Computed values

HSE06 hybrid DFT predicts that Bi substituting for S (site 1 of 3) in a sheet of ZrSnTeS3 (1 of 18 replaced) (remark: doubtful: the step to a band edge, which was taken from another method's bands, may not hold here) has a work function Φ of 5.20 eV.
r2SCAN meta-GGA predicts that the (100) surface of monoclinic FeIr2Ni8 [C2/m] (12.3 Å thick film) has a work function Φ of 4.77 eV.
DFT (PBEsol) gives the (001) surface of orthorhombic NbCo [Pnma] (10.0 Å thick film) a work function Φ of 4.15 eV.
HSEsol gives the (101) surface of tetragonal Ru2IrSi3 [P4/mmm] (11.2 Å thick film) a work function Φ of 4.74 eV.